Simulation summary

Task: estimate the r²SCAN result for the (1 0 1) facet of Sc2RuZn2 (I4/mmm) (12.6 Å film) (remark: doubtful).
Answer: mean density of states in a window of roughly ±0.2 eV centred on E_F 0.404 states/eV per atom

Task: estimate the HSE12s result for Fe5Sn (C2/m).
Answer: mean density of states in a window of roughly ±0.2 eV centred on E_F 0.337 states/eV per atom, spin polarization around the Fermi energy -45.02 % and highest spin magnetic moment among all atomic sites 3.242 μ_B

Q: What does r2SCAN+D3(BJ)+SOC give for the (1 0 1) facet of Mg5LaAg4 (P4/mmm) (9.7 Å film)?
A: The mean density of states in a window of roughly ±0.2 eV centred on E_F is 0.516 states/eV per atom.

Task: estimate the DFT-LDA result for the (0 0 1) facet of IrPt (I4_1/amd) (11.6 Å film).
Answer: mean density of states in a window of roughly ±0.2 eV centred on E_F 1.383 states/eV per atom

Q: What does DFT-LDA give for Ti4C2SSe (P-6m2)?
A: The mean density of states in a window of roughly ±0.2 eV centred on E_F is 0.286 states/eV per atom.

Task: estimate the r2SCAN+D3(BJ) result for La2Rh2Zn (C2/c).
Answer: mean density of states in a window of roughly ±0.2 eV centred on E_F 0.536 states/eV per atom

Q: What does HSE give for the (1 1 0) facet of Pd4In3Al (P4/mmm) (4.4 Å film) (remark: doubtful)?
A: The mean density of states in a window of roughly ±0.2 eV centred on E_F is 0.374 states/eV per atom.

Q: What does r2SCAN+rVV10 give for the (0 0 1) facet of Sc2Ge (P4/nmm) (22.3 Å film)?
A: The mean density of states in a window of roughly ±0.2 eV centred on E_F is 0.556 states/eV per atom.

Q: What does r²SCAN give for the (0 1 0) facet of Sc5ZrSb6 (C2/m) (12.3 Å film)?
A: The mean density of states in a window of roughly ±0.2 eV centred on E_F is 0.352 states/eV per atom.

Task: estimate the GGA-PBEsol result for the (0 0 1) facet of Mg3MoN3 (Cmcm) (6.7 Å film).
Answer: mean density of states in a window of roughly ±0.2 eV centred on E_F 0.275 states/eV per atom

Q: What does MS-B86bl give for the (1 0 0) facet of BaAg2Sn2 (I4/mmm) (9.6 Å film)?
A: The mean density of states in a window of roughly ±0.2 eV centred on E_F is 0.440 states/eV per atom.

Q: What does HSE12s give for MgSc2Ni (P4/mmm)?
A: The mean density of states in a window of roughly ±0.2 eV centred on E_F is 0.585 states/eV per atom and the mean carrier speed at the Fermi energy is 4.493 10⁵ m/s.

Q: What does HSE give for the (100) surface of Ti4Mo (I4/m) (7.2 Å film)?
A: The mean density of states in a window of roughly ±0.2 eV centred on E_F is 0.842 states/eV per atom.

Task: estimate the GGA-PBEsol result for the (100) surface of Rh3Pd (I4/mmm) (7.6 Å film).
Answer: mean density of states in a window of roughly ±0.2 eV centred on E_F 1.808 states/eV per atom

Task: estimate the HSE result for the (1 1 0) facet of AgCu9 (Pmmm) (4.2 Å film).
Answer: mean density of states in a window of roughly ±0.2 eV centred on E_F 0.225 states/eV per atom

Q: What does GGA-PBEsol give for a (010)-oriented film of Y6C2NTe3 (about 11 Å thick ({11-20} on the underlying hexagonal axes), with S for the outermost Te)?
A: The mean density of states in a window of roughly ±0.2 eV centred on E_F is 0.435 states/eV per atom.

Q: What does r2SCAN+rVV10 give for the (11-20) facet of ScMoC2 (P6_3/mmc) (7.8 Å film)?
A: The mean density of states in a window of roughly ±0.2 eV centred on E_F is 0.560 states/eV per atom.

Q: What does vdW-DF give for the (0 1 0) facet of Ta2NbAsP2 (Amm2) (19.9 Å film)?
A: The mean density of states in a window of roughly ±0.2 eV centred on E_F is 0.297 states/eV per atom.

Task: estimate the HSE result for the (11-20) facet of Zr2Nb2C3 (R-3m) (8.0 Å film).
Answer: mean density of states in a window of roughly ±0.2 eV centred on E_F 0.452 states/eV per atom

Q: What does HISS give for the (1 1 0) facet of Ti3FeRh2 (P4/mmm) (6.2 Å film) (remark: doubtful)?
A: The mean density of states in a window of roughly ±0.2 eV centred on E_F is 0.639 states/eV per atom.

Task: estimate the GGA-PBEsol result for the (1 0 0) facet of Ni3Cu4 (C2/m) (16.1 Å film).
Answer: mean density of states in a window of roughly ±0.2 eV centred on E_F 0.981 states/eV per atom, spin polarization around the Fermi energy -32.33 % and highest spin magnetic moment among all atomic sites 0.503 μ_B

Task: estimate the DFT-LDA result for the (100) surface of Cu2FeSnS4 (I-42m) (8.1 Å film) (remark: not the ground state).
Answer: mean density of states in a window of roughly ±0.2 eV centred on E_F 0.678 states/eV per atom, spin polarization around the Fermi energy -9.27 % and highest spin magnetic moment among all atomic sites 2.790 μ_B

Q: What does HSE give for the (110) surface of V2RhPd2 (I4/mmm) (3.8 Å film)?
A: The mean density of states in a window of roughly ±0.2 eV centred on E_F is 0.685 states/eV per atom.

Task: estimate the GGA-PBEsol result for the (11-20) facet of Hf2InN (R3m) (4.8 Å film).
Answer: mean density of states in a window of roughly ±0.2 eV centred on E_F 0.705 states/eV per atom

Task: estimate the v2-sregTM result for the (10-10) surface of Ca2Pd6Sb3 (P-62m) (13.2 Å film).
Answer: mean density of states in a window of roughly ±0.2 eV centred on E_F 0.430 states/eV per atom

Task: estimate the HSE result for the (110) surface of Ag3Br2Cl2 (P-1) (9.2 Å film).
Answer: mean density of states in a window of roughly ±0.2 eV centred on E_F 0.240 states/eV per atom

Q: What does DFT-LDA give for Mg3Y3PtPd2 (P-62m)?
A: The mean density of states in a window of roughly ±0.2 eV centred on E_F is 0.763 states/eV per atom.

Task: estimate the vdW-DF2 result for the (10-10) facet of MoCo5 (P-62m) (7.5 Å film).
Answer: mean density of states in a window of roughly ±0.2 eV centred on E_F 1.455 states/eV per atom, spin polarization around the Fermi energy -46.73 % and highest spin magnetic moment among all atomic sites 1.367 μ_B

Q: What does N12-SX give for BaSr (I4_1/amd)?
A: The mean density of states in a window of roughly ±0.2 eV centred on E_F is 0.909 states/eV per atom.

Task: estimate the GGA-PBEsol result for the (1 0 1) facet of InBi (P4/nmm) (3.5 Å film) (remark: doubtful).
Answer: mean density of states in a window of roughly ±0.2 eV centred on E_F 0.448 states/eV per atom

Task: estimate the r2SCAN+SOC result for the (0 0 1) facet of ZrCoSi (Pnma) (10.6 Å film).
Answer: mean density of states in a window of roughly ±0.2 eV centred on E_F 0.811 states/eV per atom

Q: What does GAM give for the (0 1 0) facet of Ni3Sn2Sb2 (Cm) (8.1 Å film)?
A: The mean density of states in a window of roughly ±0.2 eV centred on E_F is 0.555 states/eV per atom.